Simulation summary

MgMo3S4 (space group #2), wavelength: 365, thickness: 1000, diameter: 30, bias: 2, gap: HSE06, bands: semilocal | AMSET (on r2SCAN's bands) | electron drift mobility in the photodiode: 32.8 cm² V⁻¹ s⁻¹ | μh (photodiode): 14.0 cm² V⁻¹ s⁻¹